First-principles data

* (010) Cd$_{2}$MgSTe$_{2}$ surface (Cm, no. 8), 4.4 Å film: HSE06 conduction band minimum below the vacuum level 3.10 eV
* (11$\bar{2}$0) ScCsGeBr$_{6}$ surface (P312, no. 149), 7.0 Å film: PBEsol computed minimum direct energy gap 2.920 eV